DFT (PBEsol) predicts that ZrNiSi$_{2}$ (100) in Pmn2$_{1}$ (t$_{film}$ = 5.8 Å) has a work function of 4.19 eV.

DFT (PBE) gives the (100) surface of FeTeSe in Pmn21 (9.3 Å film) (remark: doubtful) a work function of 4.83 eV.

PBE+D3 gives a neutral Sb vacancy in a sheet of BiSbS3 (20-atom cell) (remark: doubtful) a work function of 5.96 eV.

DFT (PBE) gives Ru$_{2}$NiAl$_{3}$ (010) in Cmmm (t$_{film}$ = 18.5 Å) a work function of 4.84 eV.

DFT (PBEsol) predicts that a film with its surfaces parallel to the (110) planes of FePt (roughly 11 Å in thickness, a {100} face of the cubic parent, outermost iron substituted with nickel) has a work function of 5.16 eV.

DFT (PBE) gives Ti$_{2}$MoSi$_{6}$ (001) in C222 (t$_{film}$ = 13.0 Å) a work function of 3.72 eV.

DFT (PBEsol) gives alpha-Ta (001) (t$_{film}$ = 9.8 Å) a work function of 3.91 eV. Experiment gives it a work function of 4.15 eV (single crystal, (001) face).

rSCAN predicts that face-centered cubic Au (001) (t$_{film}$ = 10.3 Å) has a work function of 5.11 eV. When it is measured, the work function is 5.47 eV (fcc, single crystal, (001) face).

DFT-LDA gives an isolated sheet of As in Cmce (thickness of 5 layers) a work function of 4.52 eV. Measurements on As (R-3m) find a work function of 3.75 eV (photoelectric).

DFT (PBEsol) predicts that a film with its surfaces parallel to the (110) planes of NbRh (≈8 Å thick, Rh → Co substitution at the outermost Rh sites) has a work function of 4.22 eV.

DFT-LDA predicts that C38-type MnAlGe (100) (t$_{film}$ = 9.6 Å) has a work function of 4.57 eV.

DFT-LDA predicts that TiSi (100) in Cmmm (t$_{film}$ = 5.5 Å) has a work function of 4.19 eV.

DFT (PBEsol) predicts that Ga-site Pb in a sheet of GaS (1/18 substitution) (remark: doubtful) has a work function of 4.61 eV.

DFT-LDA predicts that Co$_{3}$Ni$_{2}$Si$_{10}$ (001) in C2/m (t$_{film}$ = 8.0 Å) has a work function of 5.29 eV.

DFT (PBE) gives fluorite-type LuH$_{2}$ (110) in Fm$\bar{3}$m (t$_{film}$ = 7.1 Å) a work function of 1.99 eV.

PBE+rVV10L predicts that a film with its surfaces parallel to the (111) planes of Zr$_{3}$Al (≈8 Å thick, Al → Tl substitution at the outermost Al sites) has a work function of 4.18 eV.

DFT (PBEsol) predicts that Bi-I (0001) (t$_{film}$ = 15.5 Å) has a work function of 4.12 eV. Experiment gives Bi (R-3m) a work function of 4.25 eV (photoelectric).

DFT (PBE) gives CoPdNi (110) in I4mm (t$_{film}$ = 3.7 Å) a work function of 4.59 eV.

DFT (PBEsol) predicts that Cu$_{4}$Al$_{3}$ (11$\bar{2}$0) in R$\bar{3}$m (t$_{film}$ = 4.0 Å) has a work function of 4.47 eV.

DFT (PBEsol) predicts that RbFe$_{2}$As$_{2}$ (101) in I4/mmm (t$_{film}$ = 10.7 Å) (remark: doubtful) has a work function of 3.93 eV.

DFT (PBE) gives B2 FeAl (110) (t$_{film}$ = 6.1 Å) a work function of 4.69 eV.

r2SCAN+D4 gives hcp Sr (10$\bar{1}$0) in P6$_{3}$/mmc (t$_{film}$ = 10.8 Å) a work function of 2.56 eV. As measured, Sr (Fm-3m) has a work function of 2.7 eV (photoelectric, photocathode table).

revPBE predicts that CoZn (10$\bar{1}$0) in P6/mmm (t$_{film}$ = 7.1 Å) has a work function of 4.17 eV.

DFT (PBEsol) predicts that Co$_{2}$NiCu$_{2}$ (001) in Immm (t$_{film}$ = 18.6 Å) has a work function of 4.39 eV.